amorphous SiO2 with 4.1 OH per nm², band of the antisymmetric deformation of CH3 bonded to Si (4 modes per cell) at the reacting site after the step O-H* + SiMe3(NEt2) → O-SiMe2(NEt2)* + CH4, 1.5 nm² cell by r2SCAN+rVV10 (remark: such values missed their lab check in r2SCAN+rVV10; one small patch, and a learned potential made the glass; the product may have lower forms) -> min. harmonic freq. in the band 1429 cm⁻¹, upper end of the band's harmonic frequency range 1445 cm⁻¹